First-principles data

(010) monoclinic rubidium potassium fluoride RbK4F5 surface [C2/m], thickness t = 7.6 Å; HISS; E_vac − E_CBM: 0.55 eV
monoclinic InAl4BP6 [Cm]; r2SCAN-L (remark: doubtful: it includes the strain energy of another functional's geometry); ΔE_f: -0.46 eV atom⁻¹